formula & case & method & remark & interatomic distance between bonded S and C atoms [angstrom] & height h above the top non-H atom of the adsorbate-free slab [angstrom] \\
\hline
am-HfO$_{2}$ with a surface OH concentration of 6.7 per nm² & S atom (in a molecule with no bond to the surface; bonded to 2 C) of intact adsorbed thiophene, adsorbate coverage of 0.84 per nm² & r2SCAN+rVV10 & one small patch, and a learned potential made the glass & 1.71 & -1.0 \\